{"compound": "SnGeSi2O8", "space_group": "P1", "method": "PW91", "effective mass of electrons [m_0]": 0.64}
{"compound": "Ge1 Se1", "system": "nanosheet, +0.8% uniaxial strain along the shortest lattice vector", "method": "LDA", "effective mass of electrons [m_0]": 0.21}
{"compound": "monoclinic Ga1 In4 N6 Y1", "space_group": "Cm", "method": "LDA", "effective mass of electrons [m_0]": 0.11}
{"compound": "tetragonal Ba1 O6 Pb1 Sn2", "space_group": "P4/mmm", "system": "uniaxial [001] strain of +1%", "method": "r²SCAN", "effective mass of electrons [m_0]": 0.25}
{"compound": "In2 S1 Se1", "system": "nanosheet", "method": "SCAN", "effective mass of electrons [m_0]": 0.23}
{"compound": "trigonal F6 K2 Sn1", "space_group": "P-3", "method": "GGA-PBEsol", "effective mass of electrons [m_0]": 0.71}
{"compound": "rutile MgF2", "space_group": "P4_2/mnm", "system": "uniaxial [110] strain of -0.8%", "method": "PBEsol+D3", "effective mass of electrons [m_0]": 0.52}
{"compound": "WMo2S6", "system": "sheet, +2.4% biaxial strain in its plane", "method": "RPBE+SOC", "effective mass of electrons [m_0]": 0.36}
{"compound": "β-Ge3N4", "space_group": "P6_3/m", "method": "rSCAN", "effective mass of electrons [m_0]": 0.26}
{"compound": "ScInGaN3", "space_group": "P3m1", "system": "-0.8% biaxial strain in the (10-10) plane", "method": "GGA-PBE", "effective mass of electrons [m_0]": 0.17}
{"compound": "Hf2SnS3Se3", "system": "sheet, -1.5% biaxial strain in its plane", "method": "GGA-PBE", "effective mass of electrons [m_0]": 0.36}
{"compound": "orthorhombic Mo1 S1 Te3 W1", "space_group": "Pmc2_1", "method": "vdW-DF-cx", "effective mass of electrons [m_0]": 0.57}
{"compound": "monoclinic Na6 O8 Pb1 W1", "space_group": "P2", "method": "AM05", "effective mass of electrons [m_0]": 0.69}
{"compound": "orthorhombic Mg1 Se3 Zn2", "space_group": "Imm2", "method": "RPBE", "effective mass of electrons [m_0]": 0.13}
{"compound": "monoclinic Ge1 Mg1 N2", "space_group": "P2_1/c", "method": "RPBE", "effective mass of electrons [m_0]": 0.24}
{"compound": "trigonal C2 Cs2 Pd1", "space_group": "P-3m1", "method": "GGA-PBE", "effective mass of electrons [m_0]": 0.45}